{"formula": "MoSSe (Se-Mo-S upward) atop MoSSe (S-Mo-Se upward), AbA AbA stacked", "case": "P⊥ = 1 GPa, sites bottom → top, anions uppercase", "xc": "HSE06-D3(BJ) on r2SCAN+rVV10 geometries", "remark": "not checked against measurements; sensitive to the layer spacing, which this method didn't relax", "enthalpy relative to AbA BcB stacking [meV per unit cell]": 156.54}
{"formula": "WSSe (S-W-Se upward) atop WSSe (Se-W-S upward), AbA AbA stacked", "case": "P⊥ = 2 GPa, sites bottom → top, anions uppercase", "xc": "LDA", "remark": "not checked against measurements", "enthalpy relative to AbA BcB stacking [meV per unit cell]": 147.28, "vertical distance between the nearest atomic planes of adjacent layers [Å]": 3.377}